DFT results

| Compound | Symmetry | Case | Functional | Remark | Specific surface energy [J m-2] |
|---|---|---|---|---|---|
| CuPtSb (110) | F$\bar{4}$3m, No. 216 | 12.9 Å film | PBEsol | - | 1.00 |
| Br$_4$Cs$_2$Pb (100) | C2/m, No. 12 | 18.7 Å film | PET-OMAD-S (machine-learned potential) | - | 0.13 |
| AgRu (11$\bar{2}$0) | R$\bar{3}$m, No. 166 | 5.4 Å film | LDA | doubtful: it includes the strain energy of another functional's geometry | 2.18 |
| CaMg$_2$S$_3$ (11$\bar{2}$0) | P$\bar{3}$m1, No. 164 | 9.4 Å film | PBEsol+D3 | doubtful: it includes the strain energy of another functional's geometry | 1.27 |
| CoNiZr$_4$ (100) | I422, No. 97 | 9.5 Å film | EAM (force field) | - | 2.12 |
| HgMg$_2$S$_3$ (010) | Fdd2, No. 43 | 6.1 Å film | SCAN+rVV10 | doubtful: it includes the strain energy of another functional's geometry | 0.57 |
| LaMoO$_4$ (010) | C2/c, No. 15 | 11.4 Å film | PET-OMat-S (machine-learned potential) | - | 0.55 |
| Ge$_2$LaPd (001) | Cmcm, No. 63 | 8.8 Å film | r²SCAN | - | 0.97 |
| CuGe$_2$Hf (101) | P4/nmm, No. 129 | 6.9 Å film | MS-B86bl | doubtful: it includes the strain energy of another functional's geometry | 1.69 |
| Pb$_2$S$_3$Sn (110) | Pmmn, No. 59 | 11.7 Å film | r²SCAN | - | 0.20 |
| AgCu$_2$Pd$_3$ (10$\bar{1}$0) | P$\bar{3}$m1, No. 164 | 9.4 Å film | HSE06 | doubtful: it includes the strain energy of another functional's geometry | 1.37 |
| Cu$_3$Si (111) | Pm$\bar{3}$m, No. 221 | 10.4 Å film | r2SCAN+rVV10 | doubtful: it includes the strain energy of another functional's geometry | 1.49 |
| Cd$_3$SeTe$_4$Zn$_2$ (010) | Imm2, No. 44 | 4.4 Å film | r²SCAN | - | 0.25 |
| Co$_2$Fe$_3$Ni$_3$ (110) | P4mm, No. 99 | 3.4 Å film | SevenNet-l3i5 (machine-learned potential) | - | 1.39 |
| Cd$_5$S$_3$Te$_2$ (11$\bar{2}$0) | R3m, No. 160 | 8.6 Å film | PET-MAD-S 1.6 (machine-learned potential) | - | 0.28 |
| RhTi$_2$ (001) | I4/mmm, No. 139 | 4.8 Å film | r2SCAN-L | doubtful: it includes the strain energy of another functional's geometry | 2.65 |
| Al$_2$CNb$_3$ (001) | P4$_1$32, No. 213 | 3.5 Å film | r²SCAN | - | 2.72 |
| As$_2$Bi$_2$Hf$_3$Zr (11$\bar{2}$0) | P3m1, No. 156 | 9.8 Å film | HSE06 | doubtful: it includes the strain energy of another functional's geometry | 1.40 |
| Pd2Zn5 | P4/mbm | (100) surface, 4.4 Å film | r²SCAN | - | 1.18 |
| IrO$_4$Ru (010) | Cmmm, No. 65 | 12.6 Å film | PBEsol | - | 1.51 |
| Cu2ZnSnSeTe3 | Cm | (010) surface, 12.7 Å film | r2SCAN+D3(BJ)-ATM | - | 0.67 |
| Ba$_4$BiOP (100) | I4mm, No. 107 | 12.8 Å film | HSE06 | doubtful: it includes the strain energy of another functional's geometry | 0.54 |
| Ag$_2$AlCu$_3$ (110) | P2/m, No. 10 | 9.4 Å film | MACE-MPA-0 (machine-learned potential) | - | 0.99 |
| Au$_5$GaSc$_6$ (010) | Cmmm, No. 65 | 14.3 Å film | HSE06 | doubtful: it includes the strain energy of another functional's geometry | 1.18 |
| In4GaAs4Sb | Cm | (010) surface, 4.3 Å film | PBEsol | - | 0.43 |
| CrSbSe (001) | P2$_1$3, No. 198 | 9.4 Å film | PBEsol | - | 0.82 |
| Pd$_8$W (110) | I4/mmm, No. 139 | 11.6 Å film | EAM (force field) | - | 1.36 |
| As$_2$CuLu (100) | P4/nmm, No. 129 | 3.8 Å film | r²SCAN | - | 1.02 |
| CK$_2$N$_2$ (100) | C2/m, No. 12 | 8.1 Å film | r2SCAN+D3(BJ) | - | 0.66 |
| Al$_8$Rh (100) | I4/mmm, No. 139 | 16.8 Å film | r2SCAN+SOC | - | 1.08 |
| SrIrGe3 | I4mm | (100) surface, 8.9 Å film | PBEsol | - | 1.01 |
| Cu$_2$Sb$_3$ (10$\bar{1}$1) | R$\bar{3}$c, No. 167 | 8.4 Å film | HSE06 | doubtful: it includes the strain energy of another functional's geometry | 0.49 |